Within r²SCAN, Rh2AuZn3 (#65) is found to have a bulk elastic modulus of 176 GPa.